compound, symmetry, theory, result
TiIrCuAl6, #99, HISS, computed band-gap energy 0.00 eV
RbNaZnO2, #15, r2SCAN+D3(BJ), hole effective mass mh* harmonically averaged over directions 1.612 m_0
TaNi6Sn, #123, DFT (r2SCAN), formation energy -0.24 eV/atom
HfZrTiN3, #164, DFT (r2SCAN), cell volume per atom 11.1 Å³/atom